Formula, Symmetry, Case, Theory, Result, measured
Gd2Al7, Imma, -, r²SCAN, largest atomic moment 7.17 μB; magnetisation 0.00 T; size of the spin polarisation at Fermi level 0.0 %; lead of parallel spins over the best other order -35 meV per magnetic atom, -
PdAu2Bi3, P6_322, -, r²SCAN, formation energy -0.12 eV/atom, -
Pb2AlBr7, P1, -, r²SCAN, density 4.45 g/cm³; energy above competing phases 30 meV/atom; cohesive energy 2.99 eV/atom, -
BaFe2S3, Cmcm, -, PBEsol, density 5.09 g/cm³; states at Fermi level 0.32 per eV per atom, -
Mn4SnSe2, I4/mmm, -, r²SCAN, largest atomic moment 4.11 μB; magnetisation 0.00 T; lead of parallel spins over the best other order -300 meV per magnetic atom, -
Cs3KCl4, P4/mmm, -, r2SCAN+rVV10, density 3.43 g/cm³; energy above competing phases 56 meV/atom; cohesive energy 3.33 eV/atom, -
ε-Mn4N, -, -, r²SCAN, density 6.19 g/cm³; energy above competing phases -18 meV/atom; cohesive energy 3.85 eV/atom; states at Fermi level 0.44 per eV per atom, density 6.76 g/cm³ (X-ray)
rock-salt InSb, Fm-3m, -, r²SCAN, formation energy -0.05 eV/atom, "InSb (ZnS type, F-43m): formation enthalpy -30.7 kJ/mol (298 K)"
GdTe2, P4/nmm, -, r²SCAN, largest atomic moment 7.03 μB; size of the spin polarisation at Fermi level 5 %, -
SrMnAsF, P4/nmm, -, r2SCAN+rVV10, volume 19.1 Å³/atom, -
LiMgAlF6, R3, -, r²SCAN, shear modulus 51.9 GPa; Young's modulus 125 GPa, -
Ca2CuO3, Immm, -, PBE, net magnetic moment 0.00 μB/atom, -
Zr5Ti, P-62m, -, r²SCAN, formation energy 0.04 eV/atom, -
LiTl2CoCl6, Fm-3m, -, r2SCAN+rVV10, density 5.17 g/cm³; energy above competing phases 42 meV/atom; cohesive energy 3.20 eV/atom, -
RbLiZnBr4, I-4, -, r²SCAN, formation energy -1.53 eV/atom, -
Cr3IrO7F, Amm2, -, r²SCAN, calculated band gap 0.00 eV, -
CrTiO4, I4_1/a, -, r2SCAN+U, largest atomic moment 1.82 μB; magnetisation 0.39 T; size of the spin polarisation at Fermi level 100 %, -
TlB2F7, P3_1, -, DD-RSH-CAM with spin-orbit coupling, calculated band gap 9.70 eV, -
Au2Sc3F15, P-1, -, r2SCAN+rVV10, shear modulus 17 GPa; Young's modulus 43 GPa, -
AgBiTe2, Fd-3m, no spin, r²SCAN, formation energy -0.18 eV/atom, -
KSn2Cl5, I4/mcm, -, HSE06+D3, calculated band gap 3.71 eV, -
Tl2PdF4, P4/mmm, -, r2SCAN+rVV10, formation energy -1.71 eV/atom, -
MoOs, Pm-3m, -, r²SCAN, volume 15.0 Å³/atom, -
Gd2Zn6Ge3, P-62m, -, PBE, net magnetic moment 0.00 μB/atom, -